Computed values

barium lead strontium oxide BaPb2SrO4 (space group Cmmm, no. 65)
functional: DFT-HSE06
remark: doubtful
electron effective mass m*: 0.19 mₑ

Ag2GeSSe2 (space group Cmc21), Sb substituting for Ge, 1 in 6
functional: PET-MAD-S 1.6 (machine-learned potential)
substitutional energy: 0.48 eV

Ga3B2NP4 (space group R3m), (11-20) surface, 6.9 Å film
functional: MACE-MPA-0 (machine-learned potential)
surface energy: 0.47 J m-2

Pd7CuAs2 (space group I4/mmm), (100) surface, 4.0 Å film
functional: DFT-HSE06
remark: doubtful
density of states within about 0.2 eV of the Fermi energy: 0.203 states/eV per atom

6R-TaSe2, Cr_{Ta} (site 1 of 2), substituted fraction x = 1/8
functional: optB88-vdW
spin polarization around the Fermi energy: -3.54 %
M_tot per cell: 2.576 μ_B
largest atomic spin magnetic moment: 2.652 μ_B

In4Al3Sb7 (space group Cm), neutral O interstitial, 42-atom cell, from the pure elements
functional: SCAN+rVV10
remark: doubtful: it includes the strain energy of another functional's geometry
defect formation enthalpy ΔHf: -2.47 eV

Pt2CuAl intermetallic (space group P4/mmm, no. 123), Hg_{Al}, substituted fraction x = 1/8
functional: PET-OMat-S (machine-learned potential)
substitutional energy: 2.72 eV

Ba6IrPtAu2 intermetallic (space group R3, no. 146)
functional: r²SCAN+D3(BJ)-ATM+SOC
density of states within about 0.4 eV of the Fermi energy: 0.642 states/eV per atom